Calculated properties

According to SOGGA, As2OSeS in C2/m, #12 (remark: doubtful: it includes the strain energy of another functional's geometry) has an energy of mixing ΔE_mix (reference states: As2OS2 and As2OSe2, both in space group C2/m) of 0.087 meV/atom.